Simulation summary

Crystal; Space group; Case; Theory; ⟨d(H–Al)⟩ (defect H, 2 neighbors, 72-site cell, 1 k-point) [Å]; Nitrogen–nitrogen bond distance in the defect centre (cell of 72 sites, Brillouin zone sampled at one point) [Å]
wurtzite aluminum nitride; No. 186; pair made of H in an interstitial position and a N interstitial, Cs-symmetric defect, net charge -2; PBEsol at r2SCAN's lattice; 1.764; 1.537